Computed values

In3Bi3Se3S5 (space group P1) | HSE | density of states within about 0.4 eV of the Fermi energy 0.205 states/eV per atom
C16 Al2Cu, lithium atom occupying an aluminum lattice site, doped with 3.12% lithium | r²SCAN | density of states within about 0.4 eV of the Fermi energy 0.311 states/eV per atom
Zr2CuGe4 (space group Cmcm) | HISS | density of states within about 0.4 eV of the Fermi energy 0.222 states/eV per atom
Y4AuAl3 (space group P4/mmm), neutral yttrium monovacancy (14-fold site), supercell size: 32 atoms | HSE | density of states within about 0.4 eV of the Fermi energy 0.411 states/eV per atom
Ti4MoAl3 (space group Cm), neutral titanium-on-aluminum antisite defect (next to 3 Al, 2 Mo and 7 Ti), supercell size: 32 atoms | r²SCAN | density of states within about 0.4 eV of the Fermi energy 0.823 states/eV per atom
Cu3AsS4 (space group I-42m), Mo substituting for As, 1 in 4 | GGA-PBEsol | density of states within about 0.4 eV of the Fermi energy 0.274 states/eV per atom
TiMoAlN (space group P-3m1), carbon atom occupying a nitrogen lattice site (next to 6 Mo), site fraction 1/8 | GGA-PBEsol | density of states within about 0.4 eV of the Fermi energy 0.532 states/eV per atom
Ta2WMo5N8 (space group P3m1), P substituting for N (site 3 of 8), 4.17% P | r²SCAN | density of states within about 0.4 eV of the Fermi energy 0.364 states/eV per atom
Au2Ag7Sn3 (space group Amm2), lithium atom occupying a gold lattice site, site fraction 1/6 | r²SCAN (remark: doubtful) | density of states within about 0.4 eV of the Fermi energy 0.301 states/eV per atom
HfWTi3C5 (space group R3m), neutral titanium monovacancy (site 3 of 3), supercell size: 40 atoms | HSE | density of states within about 0.4 eV of the Fermi energy 0.242 states/eV per atom
rock salt UAs | GGA-PBEsol | density of states within about 0.4 eV of the Fermi energy 2.839 states/eV per atom | electron spin polarization in an energy window around E_F 70.51 % | largest local spin magnetic moment μ_spin 1.791 Bohr magnetons; vs experiment: ordered moment = 1.93 μB (rock-salt, for U, neutron scattering)
La3Al2I2 (space group P-1), neutral aluminum-on-iodine antisite defect (next to 5 La), supercell size: 28 atoms | HSE | density of states within about 0.4 eV of the Fermi energy 0.531 states/eV per atom
ordered Hf2Ge0.5Si0.5 (space group P4/mcc), vanadium atom occupying a hafnium lattice site, site fraction 1/16 | r2SCAN+SOC | density of states within about 0.4 eV of the Fermi energy 0.413 states/eV per atom
Cr3GaN (space group R-3m) | HISS | density of states within about 0.4 eV of the Fermi energy 0.521 states/eV per atom
Y5Al3C4 (space group P4/mbm) | GGA-PBEsol | density of states within about 0.4 eV of the Fermi energy 0.351 states/eV per atom
Mn2NiGe (space group P4/mmm), neutral manganese-on-nickel antisite defect, supercell size: 32 atoms | GGA-PBEsol | density of states within about 0.4 eV of the Fermi energy 0.918 states/eV per atom | electron spin polarization in an energy window around E_F 6.16 % | total spin moment per cell 37.36 Bohr magnetons | largest local spin magnetic moment μ_spin 2.268 Bohr magnetons
V5Al4 (space group I4/mmm), niobium atom occupying a vanadium lattice site (next to 6 Al and 6 V), site fraction 1/15 | HSE | density of states within about 0.4 eV of the Fermi energy 0.394 states/eV per atom
Ti3TaGe2Si6 (space group C222), neutral germanium monovacancy, supercell size: 24 atoms | r²SCAN | density of states within about 0.4 eV of the Fermi energy 0.406 states/eV per atom
MnFeNiGa (space group F-43m), aluminum atom occupying a gallium lattice site, site fraction 1/8 | GGA-PBEsol | density of states within about 0.4 eV of the Fermi energy 0.740 states/eV per atom | electron spin polarization in an energy window around E_F 55.26 % | total spin moment per cell 32.05 Bohr magnetons | largest local spin magnetic moment μ_spin 2.779 Bohr magnetons
Mn2PdPtTe8 (space group C2/m) | WC | density of states within about 0.4 eV of the Fermi energy 0.528 states/eV per atom | electron spin polarization in an energy window around E_F -15.73 % | largest local spin magnetic moment μ_spin 2.866 Bohr magnetons
YCuP (space group I4_1md), lutetium atom occupying an yttrium lattice site, site fraction 1/10 | GGA-PBEsol | density of states within about 0.4 eV of the Fermi energy 0.409 states/eV per atom
Zr3Ta3Al2C4 (space group P3m1), Ge substituting for Al (next to 6 Al, 3 Ta and 3 Zr), 1 in 6 | r2SCAN+SOC | density of states within about 0.4 eV of the Fermi energy 0.293 states/eV per atom
Y4Ni2SnGe4 (space group P-1) | HSE | density of states within about 0.4 eV of the Fermi energy 0.302 states/eV per atom
Ti2PSb (space group P63/mmc), Ge substituting for Sb, 1 in 8 | GGA-PBEsol | density of states within about 0.4 eV of the Fermi energy 0.523 states/eV per atom
VRh2Pt (space group Ama2), neutral rhodium monovacancy (next to 4 Pt, 4 Rh and 4 V), supercell size: 32 atoms | r²SCAN | density of states within about 0.4 eV of the Fermi energy 0.795 states/eV per atom
TaNbN (space group P-3m1), neutral nitrogen monovacancy (next to 6 Ta), supercell size: 24 atoms | OFR2 | density of states within about 0.4 eV of the Fermi energy 0.536 states/eV per atom
hcp Al (space group P6_3/mmc) | r2SCAN-L | density of states within about 0.4 eV of the Fermi energy 0.433 states/eV per atom
ζ′-Au5Sn | r2SCAN+SOC | density of states within about 0.4 eV of the Fermi energy 0.283 states/eV per atom
VPt12Zn3 (space group P4/mmm) | N12 | density of states within about 0.4 eV of the Fermi energy 0.796 states/eV per atom
SrPdAgSi2 (space group I-4m2), zirconium atom occupying a strontium lattice site, site fraction 1/5 | r²SCAN | density of states within about 0.4 eV of the Fermi energy 0.368 states/eV per atom
Pt3Au (space group Pmmm), neutral platinum monovacancy (next to 4 Au and 8 Pt), supercell size: 32 atoms | r2SCAN+SOC | density of states within about 0.4 eV of the Fermi energy 1.095 states/eV per atom
Ba3ZrRu2O9 (space group P6_3/mmc) | r2SCAN+rVV10 | density of states within about 0.4 eV of the Fermi energy 0.459 states/eV per atom